DFT results

crystal & symmetry & case & functional & remark & result \\
\hline
HfZr3Sb2As2 & P3m1 & Bi substituting for As (next to 6 Zr), 1 in 8 & r2SCAN & - & electronic density of states near the Fermi level (within about 0.4 eV) 0.337 states/eV per atom \\
Zr2TiGa2 & P4/mbm & (101) surface, 9.9 Å film & r2SCAN & doubtful & surface energy γ 2.09 J/m2 \\
monoclinic Sr₄Sn₂Bi₅ & P2/m & (100) surface, 16.0 Å thin film & PBEsol & doubtful & electronic density of states near the Fermi level (within about 0.2 eV) 0.591 states/eV per atom \\
Ir2Te3 & Pbcn & - & r2SCAN & - & E_form -0.28 eV per atom \\
trigonal K₂NaRhH₆ & P3̄m1 & point defect Ca_K, 1 out of 12 & HSE06 & - & calculated largest eigenvalue gap in the neighborhood of the Fermi level 3.954 eV; calculated energy of the lowest unoccupied state relative to the highest occupied state 0.000 eV \\
monoclinic TaMo₃Ge₄Si₄ & Pm & - & OFR2 & - & E_form -0.27 eV per atom \\
orthorhombic NbNiAs & Pnma & (100) surface, 9.4 Å thin film & PBEsol & - & E_vac − E_F 4.89 eV \\
orthorhombic CsRbAuP & Ama2 & - & HISS & - & calculated lowest direct band-gap energy E_dir 1.674 eV \\
PbSnSTe & P1 & I substituting for Te (next to 2 Pb and 4 Sn), 1 in 8 & HSE06 & doubtful: the cells may differ in a second way, such as a distortion that only some of them made, so their differences needn't come from the stated change & calculated largest eigenvalue gap in the neighborhood of the Fermi level 0.612 eV; calculated energy of the lowest unoccupied state relative to the highest occupied state 0.000 eV \\
In7AlP4As4 & Cm & Sb substituting for P (site 2 of 4), 1 in 12 & r2SCAN+rVV10+SOC & - & substitution energy E_sub 0.57 eV \\
Bi8Se5Cl & R3m & middle pair & GAM & doubtful: it includes the strain energy of another functional's geometry & E_int of the pair (< 0 for attraction) 0.409 eV \\
tetragonal ordered Ta₀.₈₇₅Nb₀.₁₂₅ & I4/mmm & (100) surface, 11.6 Å thin film & r2SCAN+SOC & - & E_vac − E_F 4.83 eV \\
Sr2CoNbO6 & Fm-3m & La substituting for Sr, 1 in 8 & r2SCAN & doubtful: the cells may be in different spin or electronic states, so their differences needn't come from the stated change & a-axis lattice constant 7.923 Å; average nearest-neighbor distance at the 12-coordinate dopant site 2.754 Å; change in cell volume per atom 6.341 % \\
γ-trititanium pentaoxide & C2/c & point defect Cu_Ti (site 2 of 2), 1 out of 12 & HSE06 & - & substitution energy E_sub 3.54 eV \\
Pd5AgSn3 & P63/mcm & (11-20) surface, 7.9 Å film & LDA & doubtful: it includes the strain energy of another functional's geometry & surface energy γ 1.56 J/m2 \\
triclinic Sc₃S₄ & P1̄ & point defect Br_S (5-fold site), 1 out of 16 & r2SCAN & - & electronic density of states near the Fermi level (within about 0.4 eV) 0.368 states/eV per atom \\
tetragonal La₂Pd₃Zn₄Al & P4̄m2 & - & r2SCAN-L & - & electronic density of states near the Fermi level (within about 0.4 eV) 0.558 states/eV per atom \\
monoclinic Hf₂SnSe₆ & C2/m & nanosheet, 1L nanosheet & r2SCAN & - & electron affinity (EA) 5.34 eV \\
orthorhombic MnPt₅Ni₆ & Cmmm & (010) surface, 16.8 Å thin film & PBEsol & - & electronic density of states near the Fermi level (within about 0.2 eV) 1.577 states/eV per atom; spin polarization near the Fermi level -23.55 %; highest spin magnetic moment among all atomic sites 3.328 μ_B \\
orthorhombic TiVO₄ & Pmc2₁ & (010) surface, 8.7 Å thin film & PBEsol & - & electronic density of states near the Fermi level (within about 0.2 eV) 0.201 states/eV per atom; spin polarization near the Fermi level 98.11 %; highest spin magnetic moment among all atomic sites 0.762 μ_B \\
tetragonal SrLa₂Sn₂ & P4/mbm & (100) surface, 13.5 Å thin film & AM05 & - & electronic density of states near the Fermi level (within about 0.2 eV) 0.884 states/eV per atom \\
trigonal HfZr₄MoN₆ & P3m1 & point defect Pb_Zr (site 1 of 4), 1 out of 16 & WC & doubtful: it includes the strain energy of another functional's geometry & substitution energy E_sub 6.10 eV \\
A15 Mo3Al & Pm-3n & In substituting for Al, 12.5% In & r2SCAN & - & a-axis lattice constant 4.965 Å; average nearest-neighbor distance at the 12-coordinate dopant site 2.824 Å; change in cell volume per atom 1.140 % \\
orthorhombic InAlPAs & Pmm2 & neutral point defect As_Al (next to 4 As), 32 atoms per supercell, pure elements as reference & PBEsol & - & ΔE_f 2.20 eV \\
monoclinic VMo₄ & C2/m & - & WC & - & electronic density of states near the Fermi level (within about 0.2 eV) 0.543 states/eV per atom \\
trigonal Co₃Pt₂NiSi₃ & P3m1 & point defect Bi_Si (next to 7 Co and 1 Pt), 1 out of 12 & HSEsol & - & electronic density of states near the Fermi level (within about 0.4 eV) 0.275 states/eV per atom \\
monoclinic Ga₂AlAs₃ & C2 & (100) surface, 18.0 Å thin film & PBEsol+D3 & doubtful: it includes the strain energy of another functional's geometry & surface energy γ 0.98 J/m2 \\
PdNb2Se2S4 & C2/m & - & r2SCAN+D3(BJ) & - & cell volume per atom 20.1 Å³/atom \\
LaYPt2 & Amm2 & - & r2SCAN & - & cell volume per atom 23.7 Å³/atom \\
RuPb2 & P4/mmm & - & GAM & - & cell volume per atom 26.2 Å³/atom \\
rhombohedral Ga₇P₃As₄ & R3 & point defect Te_As (site 2 of 2), 1 out of 8 & vdW-DF2 & doubtful: it includes the strain energy of another functional's geometry & substitution energy E_sub 0.83 eV \\
orthorhombic Y₂FeNiGe₄ & Amm2 & - & HSE06 & - & electronic density of states near the Fermi level (within about 0.2 eV) 0.396 states/eV per atom \\